Computed values

Compound	Case	Method	Remark	Surface reaction energy ΔE, each adsorbate in its own cell [eV]
reaction MoO(acac)2(OH)* + H* → MoO(acac)2* + H2O* on Mo(321)	acac: acetylacetonate	RPBE//rev-vdW-DF2	this method puts whole depositions too far uphill	1.04
surface reaction of acac ligands with adsorbed H2O to adsorbed Hacac and OH on Ru(10-11)	Hacac: acetylacetone (enol), acac: acetylacetonate	rev-vdW-DF2	not checked against measurements	0.05